Computed values

| Crystal | Symmetry | System | Functional | Efficiency η of a metalens zone (λ = 589 nm) [%] |
|---|---|---|---|---|
| Bi1 Ga1 O6 Te1 | P312, trigonal | gap: HSE06, wavelength: 589, pitch: 265, height: 471 | Meep, on r2SCAN with the gap of HSE06 | 66.3 |